{"formula": "Na2Se5", "sg": "C2/m", "case": "+2.25% shear deformation between [001] and [010]", "xc": "GW (G0W0 from HSE06)", "calculated bandgap energy [eV]": 1.48}
{"formula": "SiP2O6F2", "sg": "P-3", "xc": "GLLB-SC", "remark": "doubtful", "hole conductivity effective mass (directional harmonic mean) [m0]": 3.463}
{"formula": "MnN", "sg": "I4/mmm", "case": "(001) plane strained biaxially by +1%", "xc": "DFT (r2SCAN)", "net spin moment [μB/atom]": 0.00}
{"formula": "La4FeCuCo2Ge8", "sg": "Cm", "case": "at 2.5 GPa", "xc": "hybrid DFT (HSE06)", "calculated bandgap energy [eV]": 0.00}
{"formula": "RhSeSO8", "sg": "Cm", "case": "under 2 GPa", "xc": "rev-vdW-DF2", "net spin moment [μB/atom]": 0.09}
{"formula": "Al4CO4", "sg": "Cmc21", "xc": "DFT (r2SCAN)", "maximum first-shell C–neighbour separation r_max [Å]": 1.954}
{"formula": "HfZrTiVS8", "sg": "P2/m", "xc": "r²SCAN+rVV10", "volumetric mass density [g/cm3]": 4.220, "mean NN distance [Å]": 2.444, "cell length a [Å]": 6.077, "b [Å]": 3.508, "c [Å]": 11.54, "angle between the a and c axes of the conventional cell [deg]": 90.02}
{"formula": "ScSiO", "sg": "R-3m", "xc": "DFT (r2SCAN)", "enthalpy of formation [eV atom⁻¹]": -2.25}